According to r2SCAN meta-GGA, the Ag-Cu-Bi compound AgCu2Bi (space group Pmmn) (on the lattice of InCu2Bi) has a ⟨dNN⟩ of 2.589 Å and an average of the 6 shortest interatomic distances from the Ag site of 2.699 Å.
At the r2SCAN meta-GGA level, the rubidium potassium lanthanum bromide RbK2LaBr6 (space group R3) (+1% biaxial strain in the (0001) plane, other dimensions held) shows a ⟨dNN⟩ of 3.076 Å, a minimum distance from Rb to its nearest neighbors of 3.387 Å and a d_max from Rb to its first coordination shell of 3.527 Å.
According to r2SCAN meta-GGA, Lu2Al2GaN5 (space group R-3m) (-3.6% uniaxial strain along [1-100], other dimensions held) has a ⟨dNN⟩ of 2.101 Å, a minimum distance from N to its nearest neighbors of 2.047 Å and a d_max from N to its first coordination shell of 2.275 Å.
According to r2SCAN meta-GGA, beta-Si3N4 (space group P63/m) (+1.5% biaxial strain in the (0001) plane, other dimensions held) has a ⟨dNN⟩ of 1.748 Å, a minimum distance from N to its nearest neighbors of 1.748 Å and a d_max from N to its first coordination shell of 1.755 Å.
At the r2SCAN meta-GGA level, the V-Ir-Zn compound VIr2Zn (space group P4/mmm) (+2% biaxial strain in the (001) plane, other dimensions held) shows a ⟨dNN⟩ of 2.640 Å, a minimum distance from Ir to its nearest neighbors of 2.618 Å and a d_max from Ir to its first coordination shell of 2.882 Å.
According to rVV10, Na2RuCl6 (space group R-3) (on the lattice of Na2RuBr6) has a ⟨dNN⟩ of 2.499 Å and a mean first-shell distance at the Cl site of 2.385 Å.
According to r2SCAN meta-GGA, HgSn2Se2Te (space group P3m1) (on the lattice of PbSn2Se2Te) (remark: doubtful: a control may not isolate what it is meant to, or may not be quite as described) has a ⟨dNN⟩ of 2.875 Å and an average of the 6 shortest interatomic distances from the Hg site of 3.098 Å.
At the r2SCAN meta-GGA level, ordered Ga0.25Al0.75N (space group P-43m) (+1.5% biaxial strain in the (001) plane, other dimensions held) shows a ⟨dNN⟩ of 1.918 Å, a minimum distance from Al to its nearest neighbors of 1.910 Å and a d_max from Al to its first coordination shell of 1.910 Å.
At the DFT (PBEsol) level, half-Heusler TiCoSb (space group F-43m) (+1.5% biaxial strain in the (001) plane, other dimensions held) shows a ⟨dNN⟩ of 2.544 Å, a minimum distance from Ti to its nearest neighbors of 2.544 Å and a d_max from Ti to its first coordination shell of 2.544 Å.
At the r2SCAN meta-GGA level, chalcopyrite CuAlSe2 (space group I-42d) (+2% biaxial strain in the (100) plane, other dimensions held) shows a ⟨dNN⟩ of 2.438 Å, a minimum distance from Cu to its nearest neighbors of 2.457 Å and a d_max from Cu to its first coordination shell of 2.458 Å.
At the r2SCAN meta-GGA level, Mg2ZnN2 (space group I4/mmm) (-3.6% biaxial strain in the (100) plane, other dimensions held) shows a ⟨dNN⟩ of 1.900 Å, a minimum distance from N to its nearest neighbors of 1.790 Å and a d_max from N to its first coordination shell of 1.790 Å.
According to r2SCAN meta-GGA, Cu2PtIn (space group I4/mmm) (on the lattice of Rh2PtIn) has a ⟨dNN⟩ of 2.774 Å and an average of the 12 shortest interatomic distances from the Cu site of 2.799 Å.
According to r²SCAN+D3(BJ), black P (space group Cmce) (+1.5% shear strain between [100] and [001]) has a ⟨dNN⟩ of 2.204 Å, a minimum distance from P to its nearest neighbors of 2.204 Å and a d_max from P to its first coordination shell of 2.246 Å.
At the HSE06+D3 level, epsilon-InSe (space group P-6m2) (+1.12% shear strain between [1-100] and [0001]) shows a ⟨dNN⟩ of 2.639 Å, a minimum distance from In to its nearest neighbors of 2.638 Å and a d_max from In to its first coordination shell of 2.790 Å.
At the r2SCAN meta-GGA level, the Mo-Au-Zn compound MoAu3Zn2 (space group P4/mmm) (on the lattice of MoRh3Zn2) shows a ⟨dNN⟩ of 2.603 Å and an average of the 12 shortest interatomic distances from the Au site of 2.703 Å.
According to HSE06 hybrid DFT, the cesium zinc antimonide Cs4ZnSb2 (space group R-3m) (on the lattice of Fr4ZnSb2) has a ⟨dNN⟩ of 3.337 Å and a mean first-shell distance at the Cs site of 4.037 Å.
At the r2SCAN meta-GGA level, Ga2AlP2As (space group Cm) (+1.6% uniaxial strain along [100], other dimensions held) shows a ⟨dNN⟩ of 2.391 Å, a minimum distance from Al to its nearest neighbors of 2.369 Å and a d_max from Al to its first coordination shell of 2.437 Å.
At the r2SCAN meta-GGA level, the rubidium niobium oxide RbNbO3 (space group P4mm) (on the lattice of KNbO3) shows a ⟨dNN⟩ of 2.096 Å and an average of the 12 shortest interatomic distances from the Rb site of 2.844 Å.
According to DFT (PBEsol), ScZr4Cd (space group Cmmm) (on the lattice of ScZr4In) has a ⟨dNN⟩ of 3.060 Å and an average of the 12 shortest interatomic distances from the Cd site of 3.166 Å.
According to HSE06 hybrid DFT, AgZnSbO4 (space group I-4) (on the lattice of AgZnPO4) has a ⟨dNN⟩ of 1.926 Å and an average of the 4 shortest interatomic distances from the Sb site of 1.859 Å.
According to r2SCAN meta-GGA, Al2STe2 (space group Imm2) (on the lattice of Ga2STe2) (remark: doubtful: two programs disagree under PBEsol) has a ⟨dNN⟩ of 2.374 Å and a mean first-shell distance at the Al site of 2.194 Å.
According to r2SCAN meta-GGA, ScLaCS (space group R3m) (on the lattice of YScCS) has a ⟨dNN⟩ of 2.463 Å and an average of the 6 shortest interatomic distances from the La site of 2.709 Å.
According to r2SCAN meta-GGA, AlGe2Sb (space group I-42d) (on the lattice of GaGe2Sb) has a ⟨dNN⟩ of 2.527 Å and an average of the 4 shortest interatomic distances from the Al site of 2.485 Å.
According to r²SCAN+rVV10, ordered SnMoS0.5Se3.5 (space group P3m1) (on the lattice of Ti2Mo2SSe7) has a ⟨dNN⟩ of 2.593 Å and an average of the 6 shortest interatomic distances from the Sn site of 2.679 Å.